crystal, space group, theory, remark, result
orthorhombic CoMn, Cmmm, MEAM (force field), not the ground state, volume per atom 11.4 A^3/atom
CdPtAgAu5, Immm, PBEsol+SOC, -, computed energy gap 0.00 eV
tetragonal Ga4AsBi3, I-42m, r2SCAN, -, computed energy gap 0.00 eV
cubic Ga12Mn, Im-3, r2SCAN, doubtful, formation energy per atom 0.04 eV/atom